Computed values

With r²SCAN, we obtain for AgPdCl2F4 in P-1 a 4d-projected local density of states at the Fermi level per eV per silver atom of 0.49, a 4d-projected local density of states at the Fermi level per eV per palladium atom of 0.20, a 3p-projected local density of states at the Fermi level per eV per chlorine atom of 0.56 and a 2p-projected local density of states at the Fermi level per eV per fluorine atom of 0.057.
With r²SCAN, we obtain for Mg6AuIn in P-6m2 a 5d-projected local density of states at the Fermi level per eV per gold atom of 0.037, a 5s-projected local density of states at the Fermi level per eV per indium atom of 0.076 and a 5p-projected local density of states at the Fermi level per eV per indium atom of 0.39.
Calculations on FePd6Zn5 in C2/m with r²SCAN yield a 3d-projected local density of states at the Fermi level per eV per iron atom of 0.93, a 4d-projected local density of states at the Fermi level per eV per palladium atom of 0.12 and a 3d-projected local density of states at the Fermi level per eV per zinc atom of 0.005.
Calculations on BaAgGe in Pmma with r²SCAN yield a 5d-projected local density of states at the Fermi level per eV per barium atom of 0.35, a 4d-projected local density of states at the Fermi level per eV per silver atom of 0.024, a 4s-projected local density of states at the Fermi level per eV per germanium atom of 0.027 and a 4p-projected local density of states at the Fermi level per eV per germanium atom of 0.28.
With r²SCAN, we obtain for Mg2Fe3As in R-3m a 3d-projected local density of states at the Fermi level per eV per iron atom of 1.02, a 4s-projected local density of states at the Fermi level per eV per arsenic atom of 0.054 and a 4p-projected local density of states at the Fermi level per eV per arsenic atom of 0.18.
With r²SCAN, we obtain for CrAg3Au12 in P4/mmm a 3d-projected local density of states at the Fermi level per eV per chromium atom of 0.43, a 4d-projected local density of states at the Fermi level per eV per silver atom of 0.038 and a 5d-projected local density of states at the Fermi level per eV per gold atom of 0.089.
Calculations on KInH in R-3m with r2SCAN+rVV10 yield a 5s-projected local density of states at the Fermi level per eV per indium atom of 0.001, a 5p-projected local density of states at the Fermi level per eV per indium atom of 0.035 and a 1s-projected local density of states at the Fermi level per eV per hydrogen atom of 0.00.
Calculations on BaMg2Al in Cmcm with r²SCAN yield a 5d-projected local density of states at the Fermi level per eV per barium atom of 0.96 and a 3p-projected local density of states at the Fermi level per eV per aluminum atom of 0.85.
Calculations on Sc5BSe4 in I4/m with r²SCAN yield a 3d-projected local density of states at the Fermi level per eV per scandium atom of 0.66, a 2p-projected local density of states at the Fermi level per eV per boron atom of 0.080 and a 4p-projected local density of states at the Fermi level per eV per selenium atom of 0.044.
With r²SCAN, we obtain for LaZn in Pnma a 5d-projected local density of states at the Fermi level per eV per lanthanum atom of 0.77, a 4f-projected local density of states at the Fermi level per eV per lanthanum atom of 0.083 and a 3d-projected local density of states at the Fermi level per eV per zinc atom of 0.009.
With r²SCAN, we obtain for MgIr4Ga3 in R-3m a 5d-projected local density of states at the Fermi level per eV per iridium atom of 0.18, a 4s-projected local density of states at the Fermi level per eV per gallium atom of 0.009 and a 4p-projected local density of states at the Fermi level per eV per gallium atom of 0.071.
Calculations on Mo3Cr3C in Fd-3m with r²SCAN yield a 4d-projected local density of states at the Fermi level per eV per molybdenum atom of 0.85, a 3d-projected local density of states at the Fermi level per eV per chromium atom of 0.89 and a 2p-projected local density of states at the Fermi level per eV per carbon atom of 0.096.